First-principles data

At the DFT (r2SCAN) level, an excess fluorine atom in a-Ta2N (average over structural realizations) (remark: not checked against measurements; a cell of the glass isn't fully settled; the settled glass's own saddles weren't calculated, which makes the barrier unsure; a most stable site has a host atom moved to another place, and a lower one may have been missed; a site's energy may be too low, if the glass itself settled; a learned potential made the glass) shows a ZPVE correction to the diffusion activation energy of 0.00 eV.